Simulation summary

At the DD-PBE0 on HSE06 geometries level, a carbon-on-oxygen substitution adjacent to a zirconium-on-aluminum substitution (CO–ZrAl) in α-alumina (space group R-3c, no. 167) (q = 0, S = 1/2, approximately C1 symmetry) shows a net spin on all the Al atoms of 0.02 electrons, a net spin on all the C atoms of 0.74 electrons, a net spin on all the O atoms of 0.15 electrons and a net spin on all the Zr atoms of 0.08 electrons.

At the DD-PBE0 on HSE06 geometries level, a germanium-on-aluminum substitution adjacent to a lithium-on-aluminum substitution (GeAl–LiAl) in wurtzite aluminum nitride (q = +1, S = 1, approximate C1 symmetry) (remark: the ground state is unsure) shows a net spin on all the Al atoms of 0.00 electrons, a net spin on all the Ge atoms of 0.00 electrons, a net spin on all the Li atoms of 0.07 electrons and a net spin on all the N atoms of 1.92 electrons.

According to r²SCAN on HSE06 geometries, Al on Ga's site next to Ca on Ga's site in wurtzite GaN (space group P63mc) (charge +1, spin 1, about C1 symmetry) has a net spin on all the Al atoms of 0.00 electrons, a net spin on all the Ca atoms of 0.07 electrons, a net spin on all the Ga atoms of -0.06 electrons and a net spin on all the N atoms of 1.99 electrons.

At the DD-PBE0 on HSE06 geometries level, Al on Hf's site next to a vacancy of O in HfO2 (space group Pca21) (charge 0, spin 1/2, on the O site with 4 Hf at a mean 2.18 Å, about C1 symmetry) (remark: the electron may be partly the host's own) shows a net spin on all the Al atoms of 0.00 electrons, a net spin on all the Hf atoms of 0.67 electrons and a net spin on all the O atoms of 0.33 electrons.

At the HSE06 hybrid DFT level, an aluminum-on-zirconium substitution adjacent to a tungsten-on-hafnium substitution (AlZr–WHf) in ordered Hf0.5Zr0.5O2 (space group Pc, no. 7) (polar orthorhombic phase, Hf/Zr in alternating (001) planes, q = -1, S = 1, approx. C1 symmetry) shows a net spin on all the Al atoms of 0.01 electrons, a net spin on all the Hf atoms of 0.02 electrons, a net spin on all the O atoms of 0.40 electrons, a net spin on all the W atoms of 1.52 electrons and a net spin on all the Zr atoms of 0.04 electrons.

At the HSE06 hybrid DFT level, an aluminum-on-titanium substitution adjacent to an yttrium-on-titanium substitution (AlTi–YTi) in anatase titanium dioxide (space group I41/amd, no. 141) (Q = -1, S = 1/2, point group ~Cs) (remark: this charge is never the stable one) shows a net spin on all the Al atoms of -0.01 electrons, a net spin on all the O atoms of 1.03 electrons, a net spin on all the Ti atoms of -0.03 electrons and a net spin on all the Y atoms of 0.00 electrons.

According to HSE06 hybrid DFT, an aluminum-on-lanthanum substitution adjacent to a zirconium-on-lanthanum substitution (AlLa–ZrLa) in hexagonal lanthanum oxide (space group P-3m1, no. 164) (Q = 0, S = 1/2, point group ~Cs) (remark: this charge is never the stable one) has a net spin on all the Al atoms of 0.01 electrons, a net spin on all the La atoms of 0.17 electrons, a net spin on all the O atoms of 0.35 electrons and a net spin on all the Zr atoms of 0.47 electrons.

According to r²SCAN on HSE06 geometries, Al on B's site next to Be on B's site in h-BN (space group P63/mmc) (at the measured lattice, charge +1, spin 1, about C1 symmetry) has a net spin on all the Al atoms of 0.00 electrons, a net spin on all the B atoms of -0.06 electrons, a net spin on all the Be atoms of 0.00 electrons and a net spin on all the N atoms of 2.06 electrons.